Formula  System  Method  Remark  Final-state energy with products adsorbed, relative to reactants at infinite separation [eV]  Energy of the separated products relative to the separated reactants [eV]  Energy of desorption of the volatile product [eV]
amorphous HfO2 with 6.7 F per nm²  reaction F* + Hf(NMe2)4 → NMe2* + HfF(NMe2)3 (Hf(NMe2)4 = tetrakis(dimethylamido)hafnium), 1.19 nm² cell  rev-vdW-DF2//r2SCAN+rVV10  not checked against measurements; one patch of a glass that a learned potential made; the slab has a lower form  -1.92  -0.21  1.71